- tetragonal Fe2PrBaSi6 (#99): r²SCAN (remark: 4f moments left out; the magnetic order is undecided) magnetic moment 0.24 μB per atom
- LaCuZnAs2 (P3m1): r²SCAN V/N 21.2 Å³ per atom
- monoclinic V2NbTaO10 (#14): HSE06 computed minimum vertical gap between the valence and conduction bands 3.62 eV
- monoclinic La2C2Cl (#12): r2SCAN+rVV10 mass density 5.52 g/cm^3, energy relative to the most stable decomposition products 56 meV/atom, energy of cohesion 6.17 eV/atom, DOS(EF) 0.46 per eV per atom
- BaAu (I41/amd): PBE magnetic moment 0.00 μB per atom
- orthorhombic ReCe2N3 (#71): r2SCAN+rVV10 V/N 13.9 Å³ per atom
- Mg2RuH6 (Fm-3m), interstitial H: the study of a defect (r2SCAN, against HSE06's band edges) defect formation enthalpy at mid-gap EF under the growth conditions most favourable to the defect 0.68 eV
- monoclinic CsSbO2 (#15), (110) face: r2SCAN+rVV10 γ_surf 0.30 J m-2